1. cubic AsB (F-43m, #216), coherent (111) twin boundary, a rotation twin, under 3% tensile strain along the plane's normal, counting the work against that constant stress, repeated every 34 Å: HSE06 on r²SCAN geometries (remark: not checked against measurements; a shift away from the gap comes only from the repetition) theoretical band gap narrowing -0.046 eV, valence band edge relative to the perfect crystal's 0.020 eV, conduction band edge relative to the perfect crystal's 0.065 eV
2. Sc-terminated ScSi(010) slab with one Ge atom substituted for Sc in its uppermost atomic plane, axes c < a < b: RPBE on rescaled rev-vdW-DF2 geometries (remark: the same calculation in rev-vdW-DF2 missed its lab check on pure metals; run without spin, though it may be magnetic) substitution energy (Ge taken from solid Ge, Sc returned to solid Sc) 1.84 eV
3. the reaction CHNH* → HCN* + H* on Si-terminated IrSi(011) (axes b < a < c): rev-vdW-DF2 (remark: this method missed its lab check) activation barrier from the adsorbed reactant 1.65 eV
4. adsorbed CO on silicon-terminated MoSi2(10-11) (hexagonal polymorph): r²SCAN+rVV10//rev-vdW-DF2 (remark: the same calculation in rev-vdW-DF2 missed its lab check on binding energies) harmonic free energy of adsorption at 10 Pa (200 °C) -0.28 eV, harmonic free energy of adsorption at 10 Pa (300 °C) -0.05 eV, harmonic free energy of adsorption at 10 Pa (400 °C) 0.18 eV
5. non-crystalline Ga-Zn oxide of metal composition Ga:Zn = 2:1, Ga atom (bonded to 4 O; 3.25 Å from the defect) at interstitial H (charge -1; as a hydroxyl; nearest metals Ga at 2.5 Å, Ga at 2.5 Å, Zn at 2.9 Å, Ga at 3.0 Å and Ga at 3.2 Å): DFT (r2SCAN) (remark: such values missed their lab check; a learned potential made the glass; metals trap two of the electrons, and in HSE06 such forms are almost never as stable as charge +1; includes a lasting rearrangement of the glass) quadrupole coupling C_Q of ⁷¹Ga 18.8 MHz, field-gradient asymmetry η 0.60
6. bond cleavage in gaseous TeOCl⁻ yielding TeO⁻ and a neutral Cl atom: ωB97M-V//ωB97X-D3(BJ) (remark: not checked against measurements; a ground state's spin is unsure) dissociation energy at 0 K 3.04 eV
7. amorphous In-Ga-Zn oxide (In:Ga:Zn = 1:3:2), O atom (bonded to 1 In, 1 Ga and 2 Zn; 2.93 Å from the defect) at an O vacancy holding one H (charge +1; as H on metal; the missing O was bonded to 1 In, 1 Ga and 1 Zn; nearest metals Zn at 1.7 Å, Ga at 2.0 Å, In at 2.6 Å, Ga at 3.1 Å and Ga at 3.2 Å): HSE06 on r²SCAN geometries (remark: such values missed their lab check; a learned potential made the glass) quadrupole coupling C_Q of ¹⁷O -2.50 MHz
8. gas-phase reaction SiH3Cl → SiH2 + HCl: ωB97M-V//PBE0-D3(BJ) reaction enthalpy at 298 K 309.1 kJ/mol, Gibbs energy of reaction at 298 K and 1 bar 266 kJ/mol, Gibbs energy of reaction at 500 K and 1 bar 237 kJ/mol, Gibbs energy of reaction at 700 K and 1 bar 208 kJ/mol